Simulation summary

crystal	system	method	remark	²H quadrupolar coupling constant (C_Q) [MHz]	asymmetry parameter of the nuclear quadrupole interaction
amorphous phase of InGaZnO4 (270 K/ps quench)	H atom (of a hydroxyl; nearest O at 0.966 and 2.48 Å; its O has Ga at 2.05 Å (which has 5 O), Ga at 2.10 Å (5 O), Zn at 2.18 Å (4 O)) at interstitial H (charge -1; as a hydroxyl; nearest metals Ga at 2.5 Å, Ga at 2.6 Å, Zn at 2.6 Å, Ga at 2.8 Å and Zn at 2.9 Å)	r2SCAN	such values missed their lab check, which had only other elements; a learned potential made the glass; it may ionize in a larger cell; metals trap two of the electrons, and in HSE06 such forms are almost never as stable as charge +1	0.300	0.04